Computed values

Compound & Space group & Case & Method & Work function [eV] \\
\hline
Y2ScZn & P4mm & (110) surface, 7.3 Å film & WC & 2.33 \\
hexagonal Hf$_{3}$PtCu$_{2}$Zn$_{3}$ & P$\bar{6}$2m & (10$\bar{1}$0) face, thickness t = 11.8 Å & PBEsol & 3.91 \\